Computed values

[r2SCAN meta-GGA] orthorhombic ordered Sn0.25Si0.75C in Amm2, no. 38: conduction-band effective mass = 0.29 mₑ
[DFT (PBEsol)] trigonal ordered CdS0.5Se0.5 in P3m1, no. 156, ε_[11-20] = +0.5%, uniaxial: a-axis lattice constant = 4.203 Å, unit cell dimension c = 13.71 Å, mass density = 5.301 g cm⁻³, mean nearest-neighbor separation = 2.558 Å, shortest bond length from S to its first coordination sphere = 2.521 Å, maximum first-shell S–neighbour separation r_max = 2.547 Å